Calculated properties

r2SCAN predicts that an O atom (neighbours Ga at 1.86 Å (which has 4 O), Ga at 1.92 Å (5 O), In at 2.09 Å (4 O); 2.96 Å from the defect) at an O vacancy holding one H (charge +1; as H on metal; the missing O was bonded to 2 In and 2 Zn; nearest metals Zn at 1.7 Å, In at 2.3 Å, Zn at 2.4 Å, In at 2.8 Å and Zn at 4.3 Å) in low-density amorphous InGaZnO4 (5.24 g/cm³) (remark: not checked against measurements; a learned potential made the glass; includes a lasting rearrangement of the glass; without the cell's charged background, about 0.2 eV higher per unit of positive charge; with the core hole its sign may differ) has an O 1s binding energy shift without final-state effects, relative to the O average in the defect-free film of -0.39 eV and an O 1s BE shift (initial state only, same atom, defective minus pristine) of -1.51 eV.